First-principles data

Within r²SCAN, an O atom (bonded to 2 Ga and 1 Zn; 3.80 Å from the defect) at interstitial H (charge +1; as a hydroxyl; nearest metals In at 2.6 Å, In at 2.6 Å, Ga at 2.6 Å, Ga at 2.7 Å and In at 3.0 Å) in non-crystalline In–Ga–Zn oxide with [In]:[Ga]:[Zn] = 3:2:1 (remark: such values missed their lab check; a learned potential made the glass) is found to have a quadrupole coupling C_Q of ¹⁷O of 4.90 MHz and a field-gradient asymmetry η of 0.68.
Within r2SCAN on HSE06 geometries, the Ga–Si complex (GaSi–SiC) in 4H-silicon carbide (4H polytype, charge 0, spin 1/2, on the hexagonal site of Si and the quasi-cubic site of C, about Cs symmetry, nucleus: C with 4 Si at 1.87 to 1.90 Å, 3.11 Å from the atom with the most spin, mean of 2 alike) (remark: in a test radical the isotropic part was over 25% off the all-electron value) is found to have an isotropic ¹³C hyperfine coupling a of 14.2 MHz and an axial ¹³C hyperfine coupling b (A∥ = a + 2b) of 5.55 MHz.
the gas-phase insertion pathway from SnCl2 + SiCl2 to Sn(SiCl3)Cl was studied in collision theory for hard spheres 5 Å across (remark: not checked against measurements; no saddle was found, and the real rate may be far lower; may be far slower at low pressure), where its log10 of an upper bound on the rate constant in cm³ molecule⁻¹ s⁻¹ (100 °C, high-pressure limit) equals -9.6, its log10 of an upper bound on the rate constant in cm³ molecule⁻¹ s⁻¹ (200 °C, high-pressure limit) equals -9.5, its log10 of an upper bound on the rate constant in cm³ molecule⁻¹ s⁻¹ (300 °C, high-pressure limit) equals -9.5 and its log10 of an upper bound on the rate constant in cm³ molecule⁻¹ s⁻¹ (400 °C, high-pressure limit) equals -9.4.
Within r²SCAN, Ge_P at the P core of the 90° Shockley partial dislocation in indium phosphide [F-43m, #216] (Burgers vector 1/6⟨112⟩, line along ⟨110⟩, glide plane (111), core structure: glide set, with the double-period reconstruction, one defect per 16.7 Å of line) (remark: this method missed its lab check in Si; includes the potential of a charged line, which depends on the cell) is found to have a binding energy to the dislocation (positive if they attract, charge -1) of 1.01 eV.
Within r2SCAN on HSE06 geometries, Ca on Al's site in α-Al2O3 [R-3c] (charge +2, spin 3/2, about C3 symmetry, nucleus: Al with 6 O at 1.85 to 1.97 Å, 1.88 Å from the atom with the most spin, mean of 3 alike) (remark: the ground state is unsure; the isotropic part lacks core polarization) is found to have an isotropic ²⁷Al hyperfine coupling a of -3.69 MHz and an axial ²⁷Al hyperfine coupling b (A∥ = a + 2b) of 0.23 MHz.
A C atom (bonded to 3 H and N; one of 4 alike) of intact adsorbed SiMe2(NMe2)2 on α-cristobalite SiO2(101) with 4.9 F per nm² (coverage 0.61 per nm²) was studied in PBEsol ΔSCF on r2SCAN+rVV10 geometries (remark: not checked against measurements), where its core-level C 1s binding-energy shift (relative to C bonded to 3 H and N in gaseous SiMe2(NMe2)2) equals 0.79 eV.
one Ca atom on free-standing 1L 1H-MoS2 with a 21.8°-misoriented 5-7 tilt boundary with Mo-Mo bonds was studied in HSE06+rVV10 on r2SCAN+rVV10 geometries (remark: the same calculation in r2SCAN+rVV10 missed its lab check; the saddle is unconfirmed), where its energy relative to the free atom (at the transition state for passing through) equals 0.19 eV and its energy relative to an adatom on the pristine sheet (at the transition state for passing through) equals 1.74 eV.
Within r2SCAN with half a core hole, an O atom (neighbours Ga at 1.81 Å (which has 4 O), Ga at 1.86 Å (4 O)) in non-crystalline In–Ga–Zn oxide with [In]:[Ga]:[Zn] = 1:2:1 (defect-free, melt-quenched sample 8, broadened by 1 eV, energy scale aligned to the experimental peak of ZnO) (remark: such values missed their lab check; a learned potential made the glass) is found to have an onset of the O K-edge absorption (where the cross-section reaches 0.25 Mb) of 532.05 eV, a centroid of the O K-edge absorption (over 528 to 548 eV) of 538.96 eV, a peak energy of the O K-edge absorption (1st of 4 peaks) of 535.0 eV, a peak energy of the O K-edge absorption (2nd of 4 peaks) of 538.3 eV, a peak energy of the O K-edge absorption (3rd of 4 peaks) of 540.0 eV and a peak energy of the O K-edge absorption (4th of 4 peaks) of 545.8 eV.
Vanadium (V, which isn't a vacancy) on Mg's site in MgO [Fm-3m] (in its lowest form at each charge) was studied in DD-r2SCAN (remark: the supercell may bias an open shell's anisotropy; not checked against measurements), where its slope of the formation energy with tensile biaxial strain in the (001) plane (charge 0) equals -35 meV/% and its slope of the formation energy with tensile strain under uniaxial stress along [110] (charge 0) equals -17 meV/%.
Within r2SCAN on r2SCAN+rVV10 geometries, the reaction Si-N + CH3OH → Si-OCH3 + H-N of one molecule with one Si-N bond in amorphous SiOCN with 11 at.% H (Si40O40N18C10H14 model) (at the bond with the lowest TS energy found) (remark: barely checked against measurements; the glass is a bond-switching model; probably about 0.2 eV too low, to judge by coupled cluster on molecules; the attacked bond doesn't fully break) is found to have an activation barrier (from the molecule's lowest state beside the bond) of 0.86 eV.
one HF molecule on free-standing monolayer h-BN with a 16-atom hole (four rings, fused as in pyrene) whose 10 rim atoms each carry one H (the relaxed defect's two sides differ, and one is called the upper, in its physisorption well on the upper side on the way in) was studied in r2SCAN+rVV10, where its F-H bond length in the molecule equals 0.936 Å, its largest displacement of an atom of the sheet equals 0.28 Å and its net spin moment equals 0.00 μB.
Within GGA-PBEsol, Ga-doped polar orthorhombic ZrO2 (Pca2₁) with Ga on 6.25% of cation sites and charge-compensating vacancies on 1.56% of O sites (uniform switching through the tetragonal structure, (001) film, ε_biax = -3%, one quasirandom Zr30Ga2O63 cell) (remark: the same calculation in r2SCAN+rVV10 missed its lab check; real films switch at far lower fields) is found to have an intrinsic coercive field from the path's steepest slope (forward) of 10.5 MV/cm and an intrinsic coercive field from the path's steepest slope (backward) of 6.3 MV/cm.
Within PBEsol ΔSCF on r2SCAN+rVV10 geometries, a Cl atom (bonded to Ta; Cl-Ta 2.32 Å) of intact adsorbed TaCl5 on bare monoclinic HfO2(-111) (coverage 0.76 per nm²) (remark: its lab check passed, but had no case like this) is found to have a core-level Cl 2p3/2 binding energy (from the vacuum level of the adsorbate-free surface, calibrated to one measured line) of 203.82 eV.
beryllium [P63/mmc, #194] (fully relaxed (0001)[2-1-10] shear deformation) was studied in r²SCAN, where its distance between the Be-Be neighbours that the load stretches most (at 15.8% shear strain) equals 2.408 Å, its distance between the Be-Be neighbours that the load stretches most (at 17.5% shear strain) equals 2.435 Å, its distance between the Be-Be neighbours that the load stretches most (at 19.2% shear strain) equals 2.463 Å and its distance between the Be-Be neighbours that the load stretches most (at 21% shear strain) equals 2.493 Å.
Within rev-vdW-DF2, HCHO adsorbed on Ru(0001) precovered with 11.8 O per nm² (1.02 nm² cell) is found to have a net Bader charge on the adsorbate of -0.40 e, a work function change on adsorption of -0.31 eV and a highest harmonic wavenumber of the adsorbate of 3013 cm-1.
Within HISS, a regular Si-O bond near the interface of Si4O5N2 on Si(001) (1.4 Å into the amorphous Si4O5N2 from interface 1, total charge 0, reaction: among the atoms of Si-O + HF, a step that breaks F-H and forms Si-F and O-H) (remark: one path at one site in one model; not checked against measurements) is found to have an energy of the initial state relative to the neutral site alone and HF in the gas of -0.29 eV and an energy of the final state relative to the neutral site alone and HF in the gas of 0.19 eV.